Relaxed structures from a DFT study of a Ga vacancy near the interface of SiO2 on GaN(1-100)

They can include metastable forms and reference structures, such as a clean host or a free molecule. Learned potentials proposed many of the starting structures, and made any amorphous part.

A periodic cell (Ga159H8N160O140Si70, net moment 3 μB), relaxed in HSE06:
537
Lattice="12.7344 10.3688 0 -12.7344 10.3688 0 -0.7418 0.9081 25.2844" pbc="T T T"
N -1.835 4.7 0.423
N -1.853 15.059 0.412
N -2.238 9.751 0.493
N 1.627 10.022 0.522
Ga -1.822 2.725 0.601
N 4.569 4.844 0.63
Ga -1.793 7.883 0.65
Ga 1.392 8.142 0.596
N -11.282 10.037 0.606
Ga -1.862 13.077 0.577
Ga 1.467 13.139 0.629
N 4.582 15.211 0.635
Ga 1.391 18.413 0.605
Ga 1.4 2.805 0.693
N -5.019 4.609 0.702
N 1.396 4.755 0.677
Ga -4.997 8.012 0.689
Ga 7.735 8.026 0.694
N 10.861 9.884 0.654
N -5.025 14.987 0.698
N 1.411 15.116 0.656
Ga -1.799 18.298 0.653
Ga -8.188 8.058 0.802
Ga 4.535 8.082 0.795
N -8.131 10.015 0.824
N 4.652 10.028 0.796
Ga 4.614 13.248 0.808
Ga -8.153 13.262 0.81
N -5.067 9.989 0.867
N 7.714 9.993 0.9
Ga -5.022 13.079 0.941
Ga 7.743 13.064 0.948
Ga -0.216 0.24 1.505
Ga -3.396 5.349 1.548
Ga -0.243 5.433 1.474
Ga -3.399 15.738 1.541
Ga -0.242 15.777 1.462
N -0.22 2.19 1.586
Ga 6.162 5.441 1.648
Ga 2.965 5.502 1.595
N -3.399 7.299 1.634
N -0.186 7.398 1.592
N -0.21 12.832 1.573
Ga 2.972 15.848 1.592
N -3.391 17.682 1.626
N -0.183 17.734 1.589
Ga -6.561 5.427 1.653
N -6.574 7.374 1.682
N 2.916 7.429 1.678
N 6.155 7.38 1.682
Ga -3.449 10.606 1.736
Ga 2.977 10.648 1.661
Ga 9.355 10.581 1.723
Ga -9.761 10.654 1.693
N -3.343 12.528 1.728
N 9.416 12.526 1.734
N -9.758 12.604 1.688
N 3.005 12.612 1.684
N 2.919 17.793 1.673
Ga -6.607 10.64 1.825
Ga 6.153 10.638 1.82
N -6.63 12.578 1.834
N 6.131 12.578 1.841
Ga -0.222 2.827 3.421
N -3.387 4.771 3.423
N -0.227 4.793 3.355
N 2.976 4.81 3.435
Ga -0.2 7.954 3.432
N -3.387 15.15 3.417
N -0.227 15.167 3.362
N 2.974 15.187 3.436
Ga -0.201 18.373 3.422
N -0.205 20.339 3.38
Ga -3.358 2.818 3.527
Ga 2.966 2.857 3.505
Ga -9.792 8.027 3.5
Ga -6.576 7.999 3.52
Ga -3.385 7.964 3.467
Ga 2.946 8.031 3.496
Ga 6.158 8.005 3.518
Ga 9.351 7.974 3.463
N -3.397 9.932 3.523
N 9.357 9.931 3.527
N -9.771 9.985 3.5
N 2.984 9.991 3.496
Ga -3.369 13.206 3.522
Ga -0.213 13.207 3.472
Ga 2.98 13.231 3.492
N -6.581 15.175 3.49
N 6.156 15.175 3.496
N -6.59 9.952 3.6
N 6.157 9.954 3.601
Ga -6.59 13.227 3.607
Ga 6.158 13.223 3.61
N -0.206 9.881 3.712
Ga 1.363 5.421 4.346
Ga -1.793 15.797 4.349
Ga 1.362 15.806 4.344
N -1.768 2.182 4.418
N 1.358 2.208 4.384
Ga -4.965 5.422 4.393
Ga -1.792 5.409 4.353
Ga 4.548 5.448 4.4
N -8.193 7.392 4.423
N -4.973 7.369 4.422
N -1.787 7.358 4.398
N 1.368 7.369 4.421
N 4.544 7.392 4.427
N 7.764 7.37 4.419
Ga -11.383 10.62 4.375
Ga -1.835 10.617 4.43
Ga 1.425 10.641 4.411
Ga 10.966 10.592 4.383
N -4.961 12.559 4.447
N -1.782 12.559 4.417
N 1.373 12.583 4.39
Ga -4.969 15.797 4.389
Ga 4.551 15.815 4.401
N -1.777 17.742 4.389
N 1.358 17.754 4.415
Ga -8.198 10.618 4.456
Ga -4.982 10.6 4.458
Ga 4.554 10.62 4.451
Ga 7.773 10.597 4.45
N -8.197 12.572 4.459
N 4.543 12.577 4.459
N 7.78 12.557 4.454
Ga -1.791 2.828 6.242
Ga 1.364 2.835 6.223
N -4.971 4.787 6.235
N -1.796 4.784 6.206
N 1.366 4.79 6.199
N 4.561 4.798 6.239
Ga -1.781 8.005 6.24
N -11.366 9.976 6.216
N 1.384 9.975 6.243
N 10.953 9.964 6.226
Ga 1.372 13.211 6.232
N -4.972 15.157 6.23
N -1.798 15.159 6.201
N 1.366 15.165 6.196
N 4.56 15.168 6.24
Ga -1.778 18.38 6.234
Ga -8.188 8.019 6.266
Ga -4.977 8.009 6.26
Ga 1.377 8.016 6.253
Ga 4.55 8.021 6.266
Ga 7.759 8.012 6.256
N -8.189 9.97 6.272
N -4.98 9.963 6.278
N -1.799 9.963 6.255
N 4.553 9.972 6.273
N 7.762 9.963 6.275
Ga -8.182 13.213 6.274
Ga -4.971 13.205 6.272
Ga -1.797 13.206 6.251
Ga 4.558 13.214 6.273
Ga 7.77 13.201 6.274
Ga 1.371 18.39 6.251
Ga -0.214 5.427 7.149
Ga 2.954 5.433 7.14
N -9.782 12.565 7.149
Ga -0.215 15.799 7.148
Ga 2.955 15.804 7.14
N -0.213 2.192 7.159
Ga -3.377 5.42 7.157
N -6.587 7.379 7.168
N -3.372 7.373 7.161
N -0.198 7.381 7.204
N 2.957 7.386 7.205
N 6.151 7.38 7.168
Ga -9.786 10.61 7.163
Ga -6.589 10.608 7.165
Ga -3.387 10.607 7.178
Ga -0.204 10.605 7.165
Ga 2.966 10.612 7.179
Ga 6.156 10.608 7.162
Ga 9.365 10.605 7.158
N -6.572 12.566 7.165
N -3.382 12.564 7.186
N -0.214 12.562 7.155
N 2.957 12.567 7.152
N 6.165 12.567 7.166
N 9.359 12.562 7.186
Ga -6.569 15.799 7.151
Ga -3.379 15.793 7.154
Ga 6.166 15.797 7.152
N -3.368 17.744 7.156
N -0.199 17.75 7.203
N 2.953 17.756 7.201
Ga -0.205 20.974 7.16
Ga -0.222 2.836 8.983
N -3.38 4.784 8.999
N -0.22 4.794 8.992
N 2.956 4.795 8.973
Ga -6.592 8.015 9.007
Ga -3.365 8.014 8.992
Ga 6.145 8.016 9.006
N -9.778 9.97 8.991
N -6.591 9.966 8.986
N -3.386 9.971 9.001
N -0.204 9.965 8.995
N 2.962 9.97 9.002
N 6.148 9.966 8.985
N 9.355 9.972 8.99
Ga -9.774 13.206 8.97
Ga -6.569 13.21 8.993
Ga -3.393 13.205 9.026
Ga -0.222 13.204 8.983
Ga 2.964 13.207 8.973
Ga 6.168 13.209 8.993
Ga 9.345 13.202 9.023
N -6.563 15.163 8.991
N -3.381 15.154 8.996
N -0.22 15.162 8.989
N 2.956 15.165 8.972
N 6.171 15.163 8.992
Ga -3.363 18.385 8.987
N -0.204 20.334 8.991
Ga -0.179 8.016 9.059
Ga 2.959 8.024 9.061
Ga -0.18 18.385 9.056
Ga 2.956 18.394 9.058
N -1.799 2.2 9.941
N 1.37 2.178 9.861
Ga -4.966 5.405 9.936
Ga 4.559 5.44 9.875
Ga 1.371 5.455 9.909
N -4.971 7.359 9.862
N 7.766 7.359 9.86
Ga -11.355 10.581 9.936
Ga -8.185 10.593 9.909
Ga -5.001 10.624 9.881
Ga -1.789 10.608 9.913
Ga 1.381 10.58 9.94
Ga 4.557 10.593 9.913
Ga 7.74 10.624 9.874
Ga 10.947 10.609 9.909
N 1.371 12.546 9.86
N -8.168 12.554 9.867
N -1.8 12.569 9.939
N 4.569 12.554 9.868
Ga -4.965 15.776 9.936
Ga -1.804 15.782 9.949
Ga 1.371 15.823 9.907
Ga 4.559 15.809 9.876
N -1.78 17.736 9.95
Ga -1.804 5.412 9.952
N -8.185 7.391 9.979
N -1.781 7.367 9.952
N 4.553 7.39 9.981
N -4.995 12.581 9.953
N 7.742 12.58 9.951
N 1.402 7.4 10.08
N 1.401 17.768 10.077
Ga 1.376 2.871 11.637
Ga -4.962 8.033 11.646
Ga 7.774 8.035 11.644
Ga 1.378 13.238 11.637
N 1.361 4.834 11.717
N 4.562 4.802 11.677
N -8.203 9.958 11.727
N -5.015 9.978 11.676
N -1.786 9.952 11.726
N 4.535 9.957 11.73
N 7.723 9.979 11.671
N 10.95 9.953 11.723
Ga -8.181 13.214 11.666
Ga 4.556 13.213 11.667
N 1.362 15.201 11.714
N 4.562 15.17 11.677
Ga -1.792 2.848 11.777
N -4.948 4.775 11.795
N -1.828 4.796 11.803
Ga -8.159 8.023 11.845
Ga -1.776 8.004 11.775
Ga 4.577 8.023 11.847
N -11.349 9.931 11.757
N 1.386 9.931 11.762
Ga -5.021 13.202 11.816
Ga -1.793 13.217 11.776
Ga 7.715 13.201 11.813
N -4.946 15.145 11.797
N -1.827 15.164 11.8
Ga -1.775 18.374 11.772
Ga 1.412 8.011 12.017
Ga 1.411 18.38 12.013
N -9.785 12.596 12.515
N 2.952 12.594 12.515
N -0.163 2.145 12.61
N -6.485 7.331 12.607
N 6.253 7.332 12.607
N -3.414 7.42 12.647
Ga -3.409 10.58 12.592
Ga 9.327 10.581 12.589
N -3.396 12.514 12.638
N -0.163 12.515 12.608
N 9.339 12.514 12.638
Ga -6.587 15.745 12.65
N -3.412 17.792 12.645
Ga 2.985 5.411 12.654
Ga -6.602 10.544 12.667
Ga -0.202 10.545 12.693
Ga 6.137 10.544 12.666
Ga -9.775 10.615 12.715
Ga 2.963 10.613 12.718
N -6.644 12.507 12.723
N 6.094 12.507 12.723
Ga -0.212 15.737 12.746
Ga 6.147 15.743 12.651
Ga 2.985 15.777 12.652
Ga -0.201 20.913 12.692
Ga -3.394 5.438 12.81
Ga -0.213 5.367 12.75
Ga -3.39 15.811 12.809
N -0.242 7.322 12.908
N -0.242 17.69 12.905
N 3.104 7.367 13.104
N 3.102 17.734 13.1
H -3.365 12.785 13.621
H 9.367 12.786 13.62
O 2.884 14.81 14.15
Si 0.038 2.757 14.241
O -0.192 4.335 14.248
O 2.88 4.445 14.151
O -6.639 9.532 14.185
O 6.099 9.532 14.184
O -3.572 9.77 14.186
O 9.16 9.773 14.184
H -9.851 10.282 14.197
H 2.887 10.279 14.2
Si 0.04 13.13 14.238
Si -9.843 13.23 14.157
Si 2.895 13.227 14.158
O -0.18 14.709 14.244
O -6.751 14.773 14.175
O 5.987 14.772 14.177
Si -6.361 7.963 14.252
Si 6.375 7.963 14.252
Si -3.518 8.177 14.252
O -0.233 9.613 14.265
Si -6.984 13.205 14.328
Si 5.756 13.204 14.328
Si -3.516 18.55 14.25
O -0.222 19.978 14.263
Si -0.587 8.077 14.513
Si -0.584 18.443 14.511
O -3.293 5.027 14.585
O -3.259 15.421 14.587
O 1.508 2.299 14.778
O -8.467 12.72 14.813
O 1.508 12.664 14.773
O 4.272 12.719 14.813
O -7.523 7.074 14.939
O 5.214 7.074 14.939
Si 3.638 7.48 14.887
O -4.906 7.6 14.885
O 7.832 7.6 14.885
O -2.131 7.75 14.933
Si 3.635 17.846 14.879
O -2.129 18.128 14.933
O -1.074 1.916 15.05
O -1.088 12.306 15.046
O -6.084 12.526 15.446
O 6.667 12.524 15.439
O -9.046 8.911 15.673
O 3.699 8.912 15.685
O 2.852 6.449 15.842
O 0.159 7.394 15.761
O 2.851 16.815 15.835
O 0.157 17.751 15.758
Si -3.386 4.701 16.155
Si -3.374 15.095 16.156
O -4.837 14.518 16.482
O 7.889 14.505 16.526
Si -1.374 2.286 16.589
O -2.371 3.519 16.573
Si -1.365 12.682 16.588
O -2.349 13.927 16.595
Si -5.462 13.09 16.819
Si 7.258 13.071 16.833
O -4.472 11.876 17.121
O -3.106 5.859 17.241
O 8.233 11.849 17.155
O 0.04 13.104 17.245
O 0.015 2.723 17.271
Si -8.842 9.161 17.279
Si 3.898 9.159 17.292
O -3.138 16.25 17.258
Si 0.095 7.59 17.381
O -1.951 11.42 17.401
O 10.766 11.39 17.391
Si 0.095 17.947 17.378
Si 2.781 6.414 17.473
Si 2.788 16.781 17.466
O 0.403 9.162 17.593
O -9.949 10.286 17.638
O 2.796 10.291 17.647
O 0.393 19.521 17.588
O 1.24 6.585 17.928
O 1.248 16.95 17.924
O -9.104 7.706 17.954
O 3.622 7.706 17.963
O -7.456 9.632 17.994
O 5.281 9.619 18.021
O 6.28 13.318 18.074
O -6.406 13.352 18.084
O 3.423 15.466 18.147
O 3.412 5.096 18.152
O -1.256 7.29 18.189
Si 9.361 11.445 18.192
Si -3.37 11.452 18.176
O -1.25 17.639 18.193
Si -11.297 9.981 18.481
Si 1.445 9.996 18.487
Si -2.619 6.537 18.615
Si -2.62 16.907 18.633
O -3.715 10.019 18.747
Si 0.433 2.501 18.813
O 9.035 10.027 18.808
Si 0.438 12.887 18.793
O 0.819 11.351 19.047
O 1.651 3.455 19.114
O -3.81 7.508 19.102
O -11.922 11.33 19.058
O 1.644 13.849 19.111
O -3.788 17.887 19.153
Si 3.108 4.023 19.335
O -3.324 12.591 19.327
O 9.432 12.606 19.317
Si 3.101 14.411 19.343
O -8.573 13.181 19.36
O 4.147 13.198 19.405
Si -6.991 12.938 19.519
Si 5.728 12.932 19.532
Si 5.624 9.846 19.617
Si -7.104 9.858 19.587
O 1.844 9.033 19.693
O -0.789 13.323 19.726
O 1.848 19.375 19.675
O -0.772 2.932 19.775
Si -4.182 8.903 19.796
Si 8.557 8.909 19.85
O -6.684 11.395 19.822
O -2.311 5.612 19.932
O 6.023 11.39 19.852
O -2.307 15.965 19.937
O -5.792 8.992 20.023
O 6.945 8.993 20.054
Si -2.134 2.393 20.428
Si -2.124 12.754 20.404
O 4.316 9.548 20.543
O -8.418 9.584 20.514
O 6.393 13.79 20.74
O 3.145 4.664 20.808
Si -9.81 8.798 20.839
Si 2.916 8.765 20.848
O -6.362 13.784 20.754
O 3.111 15.082 20.8
O 3.312 7.218 20.879
O -1.796 11.267 20.904
O 3.332 17.631 20.939
O 10.887 11.284 20.973
O -3.289 9.097 21.148
O -4.573 5.33 21.163
O 5.483 5.826 21.226
O 9.426 9.103 21.219
O -4.568 15.671 21.16
O 5.477 16.189 21.219
Si -2.974 5.08 21.32
Si -2.968 15.429 21.323
O -2.649 3.499 21.475
Si 3.883 5.887 21.52
O -2.63 13.847 21.477
Si -6.048 15.154 21.547
Si 6.687 15.157 21.543
Si 3.882 16.27 21.532
Si -1.998 9.899 21.736
O -0.667 8.969 21.772
O -0.67 19.362 21.775
Si -2.019 20.28 21.8
O -10.67 9.187 22.139
O 2.061 9.089 22.165
O -2.386 5.749 22.707
O -2.396 16.108 22.714
Si 0.582 9.266 22.808
Si 0.585 19.675 22.788
O 3.487 5.806 23.098
O -12.434 10.888 23.118
O 0.342 10.854 23.109
O 3.496 16.165 23.111
O -2.255 10.427 23.235
O 6.688 15.049 23.166
O -6.035 15.053 23.171
O 10.537 10.407 23.321
O -4.628 11.084 23.667
O 2.698 11.328 23.725
O 8.235 11.042 23.827
O -7.354 11.091 23.87
O 5.469 11.1 23.868
O -10.132 11.28 23.851
O -4.465 16.977 23.946
O -4.458 6.587 23.951
Si -2.854 6.445 24.101
O -7.095 6.824 24.142
O 5.626 6.824 24.134
Si -2.862 16.824 24.102
O 0.561 18.815 24.15
O 0.519 8.406 24.169
Si -3.103 11.383 24.16
Si 1.156 11.639 24.245
Si -5.834 5.847 24.255
Si 9.763 11.398 24.294
Si -11.663 11.669 24.269
O 0.837 13.218 24.32
Si -5.839 16.232 24.252
O -2.615 2.588 24.377
O 0.765 2.86 24.377
Si 4.034 6.629 24.366
O -2.291 7.903 24.362
O -2.658 12.898 24.393
Si 4.048 16.991 24.372
O -2.286 18.274 24.379
O -9.251 8.1 24.522
O 3.474 8.103 24.525
H -5.658 8.732 24.459
H 7.048 8.729 24.467
Si -5.921 11.554 24.508
Si 6.888 11.551 24.542
Si -8.736 11.685 24.506
Si 4.06 11.692 24.467
O -8.672 13.276 24.556
O 4.139 13.286 24.553
O -5.782 13.117 24.667
O 7.015 13.121 24.666
H 0.683 6.013 25.001
H 0.699 16.379 24.981
